DFT results

Ca2TeO5 (space group C2/c); r2SCAN; static dielectric constant 11.0
ZnS2O7 (space group P-1); r2SCAN; static dielectric constant 5.8
Mn2AlCr3Se8 (space group R-3m); r²SCAN and HSE06; static dielectric constant 11.0
Y2Mo4O15 (space group P2_1/c); r2SCAN; static dielectric constant 8.7
ZnAu2O4 (space group I4_1/amd); r2SCAN; static dielectric constant 8.2
AgInGeS4 (space group I-4); r²SCAN and r²SCAN+rVV10; static dielectric constant 8.9
RhAsSe (space group P2_13); r2SCAN; static dielectric constant 22.5
CoFeAlO4 (space group P4_122); r²SCAN+U and HSE06; static dielectric constant 11.8